Computed values

With transition-state theory on optB88-vdW//r2SCAN+rVV10, we obtain for the reaction Mo(MeCp)(CO)2(NO) → Mo(MeCp)(CO)(NO)* + CO* (Mo(MeCp)(CO)2(NO) = dicarbonyl(methylcyclopentadienyl)(nitrosyl)molybdenum) at a full inhibitor layer of (dimethylamino)trimethylsilane (bound by SiMe3(NMe2) → SiC5H14N* + ½ H2; 2.0 per nm²) on clean W(110) (1.48 nm² surface unit cell, gas-phase pressure of 10 Pa) (remark: not checked against measurements; from a constrained structure, not a true saddle; other bonds change too; the inhibitors move aside, over an unknown barrier; the top may be a constrained point on the way into the layer; with estimated vibrations) a base-10 logarithm of the reverse rate coefficient in s⁻¹ at 250 °C of -53.4.
With transition-state theory on r2SCAN+rVV10, we obtain for the reaction O-H* + MoO2Br2 → O-MoOBr2(OH)* on TiN(111) with a full monolayer of O at the next-layer N lattice sites and 1/3 ML H bonded to O (0.93 nm² surface unit cell, gas-phase pressure of 10 Pa) (remark: this method missed its lab check on sticking probabilities) a base-10 logarithm of the reverse rate coefficient in s⁻¹ at 250 °C of 11.4.
Calculations on the reaction [C6H13S]* + HfCl4 → Cl* + [C6H13S]HfCl3 at a full inhibitor layer of hexanethiol (bound by HexSH + OH* → C6H13S* + H2O; 4.2 per nm²) on amorphous HfO2 with 6.7 OH per nm² (1.19 nm² cell, gas at 10 Pa) with transition-state theory on optB88-vdW//r2SCAN+rVV10 (remark: not checked against measurements; from a constrained structure, not a true saddle; in the adsorbed product the ligand only bridges to the surface; one patch of a glass that a learned potential made; other bonds change too; the top may be a constrained point on the way into the layer; with estimated vibrations) yield a base-10 logarithm of the reverse rate coefficient in s⁻¹ at 250 °C of 7.3.
With transition-state theory on optB88-vdW//r2SCAN+rVV10, we obtain for the reaction Hf(NMe2)4 → C8H23HfN4* + H* (by C-H scission; Hf(NMe2)4 = tetrakis(dimethylamido)hafnium) at a full inhibitor layer of CF3COOH (bound by CF3COOH → C2O2F3* + ½ H2; 6.3 per nm²), less one molecule per cell, on clean Ru(0001) (1.57 nm² surface unit cell, gas-phase pressure of 10 Pa) (remark: not checked against measurements; with estimated vibrations) a base-10 logarithm of the reverse rate coefficient in s⁻¹ at 250 °C of 1.1 and a log10 of the reaction probability at 250 °C of -10.9.